First-principles data

r2SCAN on r2SCAN+rVV10 geometries predicts that intact adsorbed Ti(OMe)4 on amorphous SiO2 with 4.1 OH per nm² (coverage 0.69 per nm²) (remark: one small patch, and a learned potential made the glass; the surface is metastable, as it has a lower form) has a shift of the vacuum level by the adsorbate (relative to the adsorbate-free surface) of -0.77 eV.